DFT results

InGaAlP3 [Cm] / WC / hole mass (harmonic mean over directions) 0.231 m_e
indium gallium aluminum phosphide InGa<sub>3</sub>AlP<sub>5</sub> [R3m, rhombohedral], neutral In on the P site (site 3 of 5), 40-atom cell, from the pure elements / r2SCAN (remark: doubtful) / formation energy 3.75 eV
AuCu3-type YIn3 [Pm-3m], (111) surface, 10.7 Å film / LDA (remark: doubtful: it includes the strain energy of another functional's geometry) / surface energy 0.99 J/m2
ordered AlAs<sub>0.75</sub>Sb<sub>0.25</sub> [Pmm2, orthorhombic], neutral As on the Sb site, 32-atom cell / PBEsol / calculated widest gap near the Fermi level 0.896 eV / calculated gap between filled and empty levels 0.896 eV
TiSiC<sub>2</sub>(11-20) surface [P3m1, trigonal], 6.5 Å film / PBE / ionization potential 4.23 eV
ordered InP<sub>0.5</sub>Sb<sub>0.5</sub>(11-20) surface [P3m1, trigonal], 8.9 Å film / r2SCAN+rVV10 (remark: doubtful: it includes the strain energy of another functional's geometry) / surface energy 0.49 J/m2
HfMo2 [Fd-3m] / PBEsol / density of states within about 0.4 eV of the Fermi level 0.569 states/eV per atom
orthorhombic magnesium silicon nitride(010) surface, 13.0 Å film / optB88-vdW / ionization potential 5.58 eV
Pt-Cu-Al compound Pt<sub>5</sub>Cu<sub>3</sub>Al<sub>2</sub> [C2/m, monoclinic], Zn replacing Pt (next to 2 Al, 4 Cu and 6 Pt), 20% Zn / r2SCAN+SOC / density of states within about 0.4 eV of the Fermi level 0.448 states/eV per atom
ordered MoS<sub>0.5</sub>Se<sub>1.5</sub> [P3m1, trigonal], Cl replacing S, 1 in 4 / LDA (remark: doubtful: it includes the strain energy of another functional's geometry) / substitution energy 0.94 eV
C54 TiGe2 [Fddd], (001) surface, 6.6 Å film / PBE / surface energy 1.53 J/m2
PbPTe<sub>3</sub> [R-3, rhombohedral], isolated sheet, 2 layers / LDA / electron affinity 4.40 eV